Simulation summary

| Formula | Symmetry | Functional | Remark | Result |
|---|---|---|---|---|
| Cu3TlO6 | Cmmm | DFT-HSE06 | - | mean altermagnetic splitting in HSE06 0.067 eV |
| InZn2LiTe4(102) | I-4 | DFT-r2SCAN | - | surface energy 0.33 J/m² |
| MnYB2 | Pnma | DFT-r2SCAN | - | formation energy -0.47 eV per atom |
| ScTa3V2Fe12 | I-4m2 | DFT-r2SCAN | - | shear modulus 104 GPa; Young's modulus 259 GPa |
| Pt8Co5Li3 | P4/mmm | DFT-r2SCAN | - | largest atomic moment 2.30 μB; magnetisation 0.71 T; size of the spin polarisation at Fermi level 53 %; lead of parallel spins over the best other order 29 meV per magnetic atom |
| Co2NaO4 | I4_1/amd | r²SCAN+U | - | formation energy -1.22 eV per atom |
| WCs4S5 | P2_1/m | DFT-r2SCAN | - | calculated band gap 0.56 eV |
| RuY2LuGdBr5 | P1 | DFT-r2SCAN | the magnetic order is undecided | largest atomic moment 7.02 μB; magnetisation 0.30 T; size of the spin polarisation at Fermi level 31 % |
| Co4Mg3Ge3 | I4/mmm | DFT-r2SCAN | the magnetic order is undecided | largest atomic moment 2.20 μB; magnetisation 0.20 T; size of the spin polarisation at Fermi level 12 %; lead of parallel spins over the best other order 1 meV per magnetic atom |
| ScSiCN | P6_3mc | DFT-r2SCAN | - | bulk modulus 194 GPa |
| chalcopyrite magnesium germanium phosphide | - | DFT-r2SCAN | - | bulk modulus 71 GPa |
| CoH | Fm-3m | DFT-r2SCAN | - | bulk modulus 167 GPa |
| GaGe3N5 | P-6 | DFT-r2SCAN | - | magnetic moment 0.00 μB per atom |
| ZrY2GeTe6 | Fdd2 | r²SCAN+rVV10 | - | volume 32.9 Å³ per atom |
| V7Mg3Si5O20 | C2/m | r²SCAN+U | - | formation energy -2.76 eV per atom |
| V2NbC(010) | Cmcm | DFT-r2SCAN | - | work function 4.38 eV |